DFT results

- thermal ALD of PtSi on Si-terminated PtSi(011) (axes b < a < c) from Pt(CH3)2(cod), then SiH4, then H2, doses: 10 Pa for 2 s then 100 Pa for 10 s then 100 Pa for 10 s, with 5 s purges, cod: 1,5-cyclooctadiene: a mean-field microkinetic model on optB88-vdW//rev-vdW-DF2 (worse than guessing on published processes) (remark: this model missed its lab check; growth from the precursor alone may be false; the model has no sink for the precursor's carbon, so any that stays limits growth; saturation is unsure, as dense layers rebuild the surface; no growth of PtSi, with solid C favoured; that may be false, as this functional puts deposition too far uphill) net Pt growth per cycle (200 °C) 0.00 atoms/nm², net Si growth per cycle (200 °C) 0.00 atoms/nm², net Pt growth per cycle (300 °C) 0.00 atoms/nm², net Si growth per cycle (300 °C) 0.00 atoms/nm²